Crystal, Symmetry, Theory, Result
RbK2OF, P2_1/m, r2SCAN, nearest neighbours (K–F) 2.60 Å; nearest neighbours (K–O) 2.64 Å; nearest neighbours (Rb–F) 2.81 Å
Fe(PO4)F, C2/c, r2SCAN+U, nearest neighbours (P–O) 1.52 Å; nearest neighbours (Fe–O) 1.92 Å; nearest neighbours (Fe–F) 1.95 Å